tetragonal bilayer calcium ruthenate (space group I4/mmm); r2SCAN; compression modulus: 168 GPa
monoclinic KLuMnWO₆ (space group P2₁); r²SCAN+U; compression modulus: 90 GPa
Mg3V4(PO4)6 (space group P-1); r²SCAN+U; compression modulus: 131 GPa
monoclinic InAlTe₃ (space group Cc); r²SCAN+rVV10; compression modulus: 26 GPa
Zr8SnSi7 (space group P-1); r2SCAN; compression modulus: 141 GPa
tetragonal HfNbGe (space group I4/mmm); r2SCAN; compression modulus: 157 GPa
orthorhombic BaYFe₂O₅ (space group Pmma); r²SCAN+U; compression modulus: 141 GPa
orthorhombic Ca₄Ga₃Ge (space group Pmm2); r2SCAN; compression modulus: 43 GPa